DFT results

compound	system	functional	remark	result
gaseous [TaCl5]2	name: tantalum pentachloride dimer	ωB97M-V without VV10//ωB97X-D3(BJ)	-	dipole moment 0.01 D
gaseous Fe(C6H6)	name: (benzene)iron	ωB97M-V without VV10//ωB97X-D3(BJ)	spin-contaminated	dipole moment 1.77 D
gaseous Fe(nacnac)2	nacnac: N,N'-dimethyl-2,4-pentanediiminato	PBE0-D3(BJ)	a ground state's spin is unsure	dipole moment 0.00 D; HOMO energy level -4.68 eV; computed HOMO-LUMO energy gap 4.29 eV; ZPE 1015.7 kJ mol⁻¹; standard absolute molar entropy, 298 K 672 J/(mol K); strongest IR band position (harmonic) 1540 cm-1
isolated neutral Ge–Mo diatomic system	lowest state found, positive when the dipole vector (− to +) points toward Mo	scalar-relativistic r2SCAN	-	electric dipole moment at an internuclear distance of 1.3 Å -0.98 D; electric dipole moment at an internuclear distance of 1.4 Å -0.46 D; electric dipole moment at an internuclear distance of 1.5 Å 0.01 D; electric dipole moment at an internuclear distance of 1.6 Å 0.41 D; electric dipole moment at an internuclear distance of 1.8 Å 1.10 D; electric dipole moment at an internuclear distance of 2 Å 1.64 D
isolated neutral Pd–W diatomic system	lowest state found, positive when the dipole vector (− to +) points toward W	scalar-relativistic r2SCAN	-	electric dipole moment at an internuclear distance of 0.9 Å 2.29 D; electric dipole moment at an internuclear distance of 1 Å 2.28 D; electric dipole moment at an internuclear distance of 1.1 Å 2.18 D; electric dipole moment at an internuclear distance of 1.2 Å 1.28 D; electric dipole moment at an internuclear distance of 1.3 Å 1.38 D; electric dipole moment at an internuclear distance of 1.4 Å 0.27 D
an isolated pair of neutral Ar and Zr atoms	lowest electronic state found, positive if the Zr end is positive	scalar-relativistic r2SCAN	-	electric dipole moment at an internuclear distance of 0.25 Å 1.86 D; electric dipole moment at an internuclear distance of 0.3 Å 1.71 D; electric dipole moment at an internuclear distance of 0.35 Å 0.99 D; electric dipole moment at an internuclear distance of 0.4 Å -1.37 D; electric dipole moment at an internuclear distance of 0.45 Å -1.53 D; electric dipole moment at an internuclear distance of 0.5 Å -1.52 D
an isolated pair of neutral Ga and Ir atoms	lowest electronic state found, positive if the Ir end is positive	scalar-relativistic r2SCAN	-	electric dipole moment at an internuclear distance of 1.4 Å -0.05 D; electric dipole moment at an internuclear distance of 1.5 Å -0.09 D; electric dipole moment at an internuclear distance of 1.6 Å -0.35 D; electric dipole moment at an internuclear distance of 1.8 Å -0.20 D; electric dipole moment at an internuclear distance of 2 Å 0.09 D; electric dipole moment at an internuclear distance of 2.2 Å 0.46 D
gaseous GaH2(vinyl)	-	PBE0-D3(BJ)	-	dipole moment 0.81 D; HOMO energy level -8.04 eV; computed HOMO-LUMO energy gap 6.29 eV; ZPE 144.4 kJ mol⁻¹; standard absolute molar entropy, 298 K 297 J/(mol K); strongest IR band position (harmonic) 1982 cm-1
gaseous WCl5I	-	PBE0-D3(BJ)	-	dipole moment 0.67 D; HOMO energy level -8.11 eV; computed HOMO-LUMO energy gap 2.97 eV; ZPE 19.3 kJ mol⁻¹; standard absolute molar entropy, 298 K 447 J/(mol K); strongest IR band position (harmonic) 372 cm-1
gaseous Zr(SH)3	name: tris(sulfanyl)zirconium	ωB97M-V without VV10//ωB97X-D3(BJ)	-	dipole moment 0.96 D
gaseous Ga(mmp)3	mmp: 1-methoxy-2-methyl-2-propoxo	PBE0-D3(BJ)	-	dipole moment 1.57 D; HOMO energy level -6.68 eV; computed HOMO-LUMO energy gap 6.45 eV; ZPE 1257.1 kJ mol⁻¹; standard absolute molar entropy, 298 K 745 J/(mol K); strongest IR band position (harmonic) 1215 cm-1
gaseous WEtF5	name: ethylpentafluorotungsten	ωB97M-V without VV10//ωB97X-D3(BJ)	-	dipole moment 2.46 D